B4N3P [Cm], -1.5% biaxial strain in the (001) plane; optB88-vdW; conduction-band effective mass: 0.45 m₀
Ge2V2Te5 [P-3m1]; LDA (remark: doubtful: it includes the strain energy of another functional's geometry); formation energy from the elements: -0.03 eV per atom